Computed values

compound  space group  theory  result  experimental value
Rb2NiAs2  Cmcm  r2SCAN meta-GGA  largest atom-resolved magnetic moment 0.14 μB; saturation magnetic polarisation J$_{s}$ 0.04 T; magnitude of the spin polarisation of the Fermi-level density of states 56 %; energy of the lowest non-ferromagnetic order relative to the ferromagnetic state 12 meV per magnetic atom  -
CsPt$_{2}$Se$_{3}$  No. 166  r2SCAN+rVV10  energy released on O$_{2}$ uptake 2.95 eV per molecule; first-step O$_{2}$ uptake by mass 4.2 %  -
Ba$_{2}$VO$_{3}$N  No. 62  DD-r2SCANH with spin-orbit coupling  computed band-gap energy 5.4 eV  -
Cs2Zn3SiP4  C222  r2SCAN meta-GGA  formation energy -0.5 eV per atom  -
Y4Ir  Pbcm  r2SCAN meta-GGA  ρ 6.27 g/cc; decomposition energy (negative if stable) 30 meV atom⁻¹; cohesion energy 5.17 eV per atom; Fermi-level density of states 0.79 per eV per atom  -
CsCaMgCl$_{5}$  No. 15  r2SCAN+rVV10  ρ 2.46 g/cc; decomposition energy (negative if stable) 73 meV atom⁻¹; cohesion energy 3.87 eV per atom  -
Ba$_{3}$Ga$_{2}$O$_{5}$Cl$_{2}$  No. 139  r2SCAN+rVV10  formation energy -2.7 eV per atom  -
Na$_{3}$CuFe$_{2}$O$_{6}$  No. 12  r2SCAN+U  formation energy -1.6 eV per atom  -
C$_{3}$NI  No. 11  r2SCAN+rVV10  ρ 2.86 g/cc; decomposition energy (negative if stable) 864 meV atom⁻¹; cohesion energy 5.02 eV per atom  -
NaGd$_{3}$F$_{10}$  No. 160  DFT (PBE)  magnetic moment per atom 1.5 μB/atom  -
Ge$_{2}$TeS  No. 160  DFT (PBE)  magnetic moment per atom 0.0 μB/atom  -
Cs$_{2}$CO$_{3}$ (cesium carbonate)  No. 194  r2SCAN meta-GGA  formation energy -1.9 eV per atom  Cs2CO3 (P21/c): formation enthalpy = -1119 kJ/mol (298 K)
LaHBr$_{2}$  No. 194  r2SCAN+rVV10  V/N 25 A^3/atom  -
Ca$_{3}$PbSe$_{4}$  No. 221  r2SCAN meta-GGA  formation energy -1.9 eV per atom  -
scheelite ytterbium arsenate  -  DFT (PBEsol)  ΔE(f → empty bands) in the Hubbard-I limit 7.8 eV  -
LiTmF4  P21/m  r2SCAN meta-GGA  ρ 6.52 g/cc  -
MgMn$_{2}$Fe$_{3}$O$_{8}$  No. 8  r2SCAN+U  largest atom-resolved magnetic moment 4.13 μB; saturation magnetic polarisation J$_{s}$ 1.07 T; energy of the lowest non-ferromagnetic order relative to the ferromagnetic state -139 meV per magnetic atom  -
Rb$_{2}$BaPa$_{2}$O$_{7}$  No. 139  HSE06 hybrid DFT  computed band-gap energy 5.0 eV  -
AgAlSi$_{2}$S$_{6}$  No. 84  DFT (PBE)  formation energy -0.7 eV per atom  -
Li$_{2}$EuGeSe$_{4}$  No. 121  r2SCAN meta-GGA  computed band-gap energy 0.2 eV  -
YSn  Pnma  r2SCAN meta-GGA  ρ 6.26 g/cc; decomposition energy (negative if stable) 13 meV atom⁻¹; cohesion energy 4.53 eV per atom; Fermi-level density of states 0.44 per eV per atom  -
NaBiHf$_{2}$O$_{6}$  No. 146  HSE06 hybrid DFT  computed band-gap energy 4.3 eV  -
Mn2Fe6O11  C2/m  r2SCAN meta-GGA  formation energy -1.7 eV per atom  -
Mg$_{2}$CdSb$_{2}$  No. 8  r2SCAN+rVV10  computed smallest direct gap 0.88 eV  -
BaC$_{2}$ (barium carbide)  No. 15  r2SCAN+rVV10  computed band-gap energy 2.2 eV  -
RbAgBr$_{3}$  No. 12  r2SCAN+rVV10  ρ 4.74 g/cc; cohesion energy 2.73 eV per atom; Fermi-level density of states 0.212 per eV per atom  -
RaPtF6  R-3m  HSE06 hybrid DFT  computed smallest direct gap 4.87 eV  -
CsGdZnSe$_{3}$  No. 63  r2SCAN+rVV10  largest atom-resolved magnetic moment 6.98 μB; saturation magnetic polarisation J$_{s}$ 0.00 T; energy of the lowest non-ferromagnetic order relative to the ferromagnetic state -2 meV per magnetic atom  -
Mn$_{2}$Ir$_{2}$Al  No. 123  r2SCAN meta-GGA  formation energy -0.6 eV per atom  -
Li$_{7}$NiN$_{2}$  No. 166  r2SCAN meta-GGA  V/N 14 A^3/atom  -
GdRu$_{6}$P$_{4}$  No. 187  r2SCAN meta-GGA  magnetic moment per atom 0.0 μB/atom  -
Ba$_{2}$Fe$_{4}$Cr$_{2}$O$_{11}$  No. 5  r2SCAN+U  V/N 14 A^3/atom  -